First-principles data

Formula & Theory & Ta-C distance to the leaving ligand in the reactant [Å] & Total Wiberg-Mayer bond order to the leaving ligand & Relaxed force constant of the bond that breaks [N/m] & Bader charge on the leaving ligand in the reactant [e] & Electronic dissociation energy to unrelaxed fragments [kJ/mol] \\
\hline
gas-phase reaction Ta(tBu)Cl4 → TaCl4 + tBu & PBE0-D3(BJ) & 2.146 & 0.87 & 165 & -0.28 & 319 \\